- a single Co adatom on Si(111), with one F on each top Si atom: r2SCAN+rVV10 (remark: the adatom is metastable, as it's lower once it enters or rearranges the surface; it lies within the top layers, so is no ordinary adatom; may depend on the cell and k-mesh; an idealized termination) d(ad–Si), shortest, most stable site 2.26 Å, perpendicular height over the clean surface's highest atom, in the most favorable site -2.21 Å, net Bader charge at the lowest-energy adsorption site -0.29 e, magnitude of the adatom's Hirshfeld magnetic moment (spin only) at the lowest-energy site 0.57 Bohr magnetons
- Zn-Hf co-doped h-BN-like AlN (4.17% Zn, 4.17% Hf of cation sites), constrained to be planar, 0 GPa, Al44Zn2Hf2N48 quasirandom supercell, single configuration: DFT-r2SCAN (remark: not checked against measurements) cell length a 3.317 Å, c-axis lattice constant 4.195 Å